DFT results

We ran r²SCAN+rVV10 on the reaction MoO2Cl2 → MoO2Cl* + Cl* (dissociative adsorption) on uncovered Pt(111) surface (1.07 nm² cell) (remark: this method missed its lab check on barriers; a higher saddle may lie on the way; a lower path may exist; its electronic state is in doubt; the saddle covers only a later part of the step; the saddle may be that of another motion) and found that its barrier height with respect to the start of the path is 0.08 eV, its ΔE_TS with reactants at infinite separation as reference is -1.61 eV, its energy barrier of the reverse step is 0.03 eV and its energetic span δE, max(E_j − E_i) with state j after state i is 0.08 eV.
When a surface O atom (bonded to 3 Ti; 0.1 Å below the adsorbate-free surface's top heavy atom) beside the adsorbed product of the step O-H* + MoO2Cl2 → O-MoO2Cl* + HCl on TiN(111) slab capped by a complete O plane in place of the next N plane, with one O–H bond per three capping O atoms (coverage 1.08 per nm²) is calculated with RPBE ΔSCF on r²SCAN+rVV10 geometries (remark: its lab check passed, but had no case like this; an idealized termination; the product may have lower forms), the E_B(O 1s) (E_F = 0, calibrated to one experimental line) is 530.00 eV.
We ran TASK on r²SCAN geometries on 3C-SiC (F-43m) with P on 3.7% of the Si sites (1.8×10²¹ cm⁻³) (periodic array of neutral dopants, at the undoped r2SCAN lattice, no spin-orbit coupling) (remark: not checked against measurements) and found that its no. of mobile electrons per dopant atom is 1.
When the gas-phase reaction WCl4 + H2 → WHCl3 + HCl is calculated with r²SCAN-D4//PBE0-D3(BJ) (remark: not checked against measurements), the 298 K reaction enthalpy is 106.2 kJ/mol.
We ran HSE06-D3(BJ)//r²SCAN+rVV10 with a CCSD(T) cluster correction on the etch step (*Si)2(*SiH)SiH + HCl(g) → (*Si)2SiHCl + *SiH2 (HCl breaking the Si-Si dimer bond; biaxially strained by +2%) on Si(100)-2×1 with the dangling bond of every dimer atom saturated by one H (1.23 nm² cell) (remark: r2SCAN+rVV10 missed its lab check on barriers) and found that its reaction barrier measured from the adsorbed initial state is 1.60 eV, its saddle-point energy relative to the separated-reactant asymptote is 1.46 eV, its E_a (reverse) is 2.45 eV and its overall barrier height (largest energy of any state relative to any preceding state) is 1.60 eV.
When the reaction Si-C + H2O → Si-OH + H-C of one molecule with one Si-C bond in amorphous Si₄₀O₄₀N₁₈C₁₀H₁₄ cell representing SiOCN with 11 at.% H (at one 1.98 Å bond picked for a low transition state, with the attacked Si bonded to 3 O and 1 C, and the leaving C to 2 H and 2 Si at angles of 101°, 102° and 140° to the bond, at the transition state) is calculated with r²SCAN+rVV10 (remark: the glass is a bond-switching model), the imaginary vibrational frequency with the remaining glass atoms frozen is 364 1/cm, the separation between the Si under attack and the departing C is 2.55 Å, the Si···O separation of the attacked centre and the guest molecule's O is 1.79 Å, the distance between the O of the molecule and the transferred H is 1.03 Å and the distance between the leaving C and the transferred H is 1.69 Å.
We ran transition-state theory on r²SCAN+rVV10 on the reaction Ta-O + H2 → Ta-H + H-O of one molecule with one Ta-O bond in amorphous Ta2O5 (at one 2.02 Å bond picked as typical, with the attacked Ta bonded to 6 O, and the leaving O to 2 Ta at an angle of 167° to the bond) (remark: not checked against measurements; a learned potential made the glass; may be several orders of magnitude too high; the search is unsure in glasses with a metal; reducing the cations instead may be far more favourable; the attacked bond doesn't fully break; a higher saddle may lie on the way; no tunnelling or back reaction) and found that its common logarithm of the rate constant in s⁻¹ at T = 25 °C, given a molecule neighboring the bond is -30.7 and its log₁₀ of the pseudo-first-order rate constant per bond in s⁻¹, in equilibrium with gas at 1 bar and 25 °C is -35.3.
We ran r²SCAN+rVV10 on a shorted capacitor of tetragonal (P4mm) PbTiO3 (001) between Ir(001) electrodes (17 cation planes thick, ending in PbO, fcc Ir strained to fit the film, abrupt single-domain model) (remark: not checked against measurements) and found that its out-of-plane internal field E_int in the film (positive if parallel to the polarization) is 0.6 MV/cm.
When Sb substituting for one Rh atom at a depth of 2.3 Å in Al/Rh-terminated RhAl(110) is calculated with rev-vdW-DF2 (remark: metastable, as a structure with a displaced host atom lies over 1 eV lower), the vertical offset of Sb above the highest atoms of the clean substrate is -1.85 Å, the Sb displacement from the ideal lattice site is 0.40 Å, the nearest-neighbor Sb–Rh distance is 2.69 Å, the nearest-neighbor Sb–Al distance is 2.74 Å, the partial charge on Sb from Bader analysis is -0.37 e and the largest atomic displacement in the host lattice is 0.57 Å.
We ran transition-state theory on r²SCAN+rVV10 on the reaction SiMe3(NMe2) → C5H14NSi* + H* (by C-H scission, with the H going to the surface's Cl; SiMe3(NMe2) = (dimethylamino)trimethylsilane) on Cu(100), with half a layer of Cl in fourfold hollows (c(2×2)) (1.01 nm² cell, gas at 10 Pa) (remark: this method missed its lab check on sticking probabilities; a by-product's leaving isn't counted; the product can fall back, so it assumes a further step that takes 1 s; with estimated vibrations) and found that its base-10 logarithm of the per-site net rate in s⁻¹ at 150 °C, assuming no competing reactions is -25.2, its base-10 logarithm of the per-site net rate in s⁻¹ at 250 °C, assuming no competing reactions is -23.0, its base-10 logarithm of the per-site net rate in s⁻¹ at 350 °C, assuming no competing reactions is -21.5 and its base-10 logarithm of the per-site net rate in s⁻¹ at 450 °C, assuming no competing reactions is -20.4.
When Mn diffusion by exchange with a vacancy in cubic NiAl in Pm-3m, No. 221 (on Ni's site, paired with a vacancy of Ni) is calculated with PBEsol on r²SCAN geometries, the magnetic moment of Mn in the lowest-energy state is 1.65 μB.
We ran r²SCAN+rVV10 on monoclinic (P21/c) Hf0.5Zr0.5O2 with Ga on 6.25% of the cation sites and compensating vacancies on 1.56% of the O sites (clamped to the polar phase's (001) plane at -2% biaxial strain, in its own lowest orientation, one quasi-random Hf15Zr15Ga2O63 cell) and found that its Bader charge of Ga (average) is 2.00 e, its Bader charge of Hf (average) is 2.71 e, its Bader charge of Zr (average) is 2.67 e and its Bader charge of O (average) is -1.35 e.
We ran HSE06 on one N atom replacing one O atom in amorphous In-Ga-Zn oxide (In:Ga:Zn atomic ratio 4:1:1) (at an O site originally bonded to In at 2.12 Å, In at 2.15 Å, In at 2.17 Å, In at 2.20 Å) (remark: a learned potential made the glass; not checked against measurements, and a related check on crystals missed; a single hole may be bound too weakly; one site in one model) and found that its donor ionization energy (1+/0) is 0.30 eV, its transition level ε(0/1-) measured down from the CBM is 0.96 eV, its transition level ε(1+/0) measured from the VBM is 1.81 eV and its acceptor ionization energy (0/1-) is 1.15 eV.
When a free-standing (101) film of 4 cation layers cut from anatase (I41/amd) TiO2 (2×1 cell, with 2 HF taken up on each face per 39 Å² cell) is calculated with r²SCAN on r²SCAN+rVV10 geometries (remark: not checked against measurements), the γ_surf (mean of both faces, relative to the crystal and free HF at 0 K) is -0.46 J/m^2 and the E_ads per HF on the clean slab (negative if exothermic) is -1.355 eV.
We ran harmonic transition-state theory on optB88-vdW//rev-vdW-DF2 on the reaction H2* + Cl* → HCl* + H* on Ru/Si-terminated CsCl-type RuSi(110) (remark: the same calculation in rev-vdW-DF2 missed its lab check on barriers) and found that its log₁₀(k_1/s⁻¹), forward step, per site with θ = 1 for each adsorbed reactant, T = 200 °C is 5.4, its log₁₀(k_1/s⁻¹), forward step, per site with θ = 1 for each adsorbed reactant, T = 300 °C is 6.6, its log₁₀(k_1/s⁻¹), forward step, per site with θ = 1 for each adsorbed reactant, T = 400 °C is 7.5 and its lg(k_rev/s⁻¹) at 300 °C, site-normalised, unit coverages is 10.9.
When polar orthorhombic (Pca21) ZrO2 with Gd on 12.5% of the cation sites and compensating vacancies on 3.12% of the O sites ((111) film at 0% biaxial strain, one quasi-random Zr28Gd4O62 cell, single domain, axis 1 the long one and 3 along the polarization as counted from fluorite) is calculated with r2SCAN (remark: not checked against measurements; a more distorted form of the stress-free polar phase is lower), the stiffness matrix element C44 is 68 GPa, the stiffness matrix element C55 is 62 GPa and the stiffness matrix element C66 is 93 GPa.
When the 24 Zn atoms in In-Ga-Zn oxide (amorphous, 3:1:2 metal atomic ratio) (defect-free, quenched sample 7) is calculated with r²SCAN with semicore states (remark: such values missed their lab check; a learned potential made the glass), the average magnitude of the ⁶⁷Zn quadrupole coupling constant C_Q over all Zn atoms is 21.6 MHz, the ⁶⁷Zn QCC C_Q (mean magnitude over the 18 atoms with oxygen coordination number 4) is 20.6 MHz and the ⁶⁷Zn QCC C_Q (mean magnitude over the 5 atoms with oxygen coordination number 5) is 19.6 MHz.
We ran r2SCAN on an O atom (bonded to 3 In; 2.52 Å from the defect) at interstitial H (charge -1; as H on metal; nearest metals In at 1.8 Å, In at 2.1 Å, In at 3.1 Å, In at 3.5 Å and In at 3.7 Å) in a-In-Ga-O (cation ratio In:Ga = 3:1) (remark: such values missed their lab check; a learned potential made the glass; usually not the lowest form at this charge) and found that its ¹⁷O quadrupolar coupling constant C_Q is 3.34 MHz and its quadrupolar asymmetry is 0.28.
We ran r²SCAN-D4//ωB97X-D3(BJ) on the gas-phase dissociation SiH(NSi2H6) → Si(NSi2H6) + H (remark: not checked against measurements) and found that its D_0 is 3.05 eV.
When a Mo self-interstitial in cubic Mo₃Si in Pm-3n, No. 223 is calculated with RPBE + transition-state theory with r²SCAN vibrations (remark: the same calculation in r2SCAN missed its lab check on diffusion in compounds; its lowest form is Mo on Si's site plus Si interstitial), the log10 of the defect diffusion coefficient in cm²/s at 300 °C is -10.4.
When O diffusion along the Σ9 (221)[1-10] STGB in fcc Rh is calculated with PBEsol (remark: the same calculation in r2SCAN missed its lab check), the E_a along [1-10], with any defect formation energy included is 0.18 eV, the E_a along [11-4], with any defect formation energy included is 1.74 eV, the change in diffusion activation energy from bulk to boundary (direction of lowest activation energy) is -1.30 eV and the activation energy of the triple product sδD_gb minus that of bulk diffusion (easiest direction) is -2.54 eV.
We ran scalar-relativistic ωB97M-V on a single gas-phase pair of neutral Cl and Kr atoms (lowest electronic state found, classical scattering by the repulsive part of the potential, by centre-of-mass energy) (remark: not checked against measurements) and found that its momentum-transport cross section for collisions at 100 eV is 4.11 Å², its momentum-transport cross section for collisions at 300 eV is 2.40 Å², its momentum-transport cross section for collisions at 1000 eV is 1.14 Å² and its momentum-transport cross section for collisions at 3000 eV is 0.544 Å².
When an inhibitor layer of acetic acid (bound by AcOH + OH* → C2H3O2* + H2O) on methylated a-SiO₂ (SiOCH model) with 2.8 Si-CH₃ and 1.4 OH per nm² (1.45 nm² cell) is calculated with HSE06-D3(BJ)//r²SCAN+rVV10 (remark: r2SCAN+rVV10 missed its lab check on layers' densities and losses; another form might fill its gaps; one patch of a glass that a learned potential made; the slab may have a lower form), the reaction energy per additional molecule on increasing the coverage from 0 to 0.7 nm⁻² is 0.01 eV and the reaction energy per additional molecule on increasing the coverage from 0.7 to 1.4 nm⁻² is 0.81 eV.
When AlMe3 adsorbed on fluorinated monoclinic HfO2(-111), with 18.3 F per nm² (coverage 0.76 per nm², intact) is calculated with RPA+rSE@PBEsol//r²SCAN+rVV10 (remark: not checked against measurements; partly dissociated, with a bond stretched by over 18%; counts from the monomer, though the vapour can be largely dimers; the surface is metastable, as it has a lower form; at best metastable, as a reacted form is lower in r2SCAN+rVV10; a bond of the surface opens), the E_ads (negative for stable adsorption) is -0.85 eV.